crystal; space group; system; method; result
Sb4Se3S3; Pmc21; F on S's site, site 2b at 0.5 0.45 0.27; r2SCAN+rVV10 with HSE06 band edges; "charge-state transition level (+1/−1) referenced to the VBM 1.25 eV; charge-state transition level (+1/−1) under the CBM 0.24 eV"
La5Sn3O; I4/mcm; (001) surface, ending in half a plane of SnO over 2 La; r2SCAN; "surface relaxation Δz of the outer Sn atoms (relative to the slab center, outward positive) -0.57 angstrom; surface relaxation Δz of the outer O atoms (relative to the slab center, outward positive) -0.31 angstrom"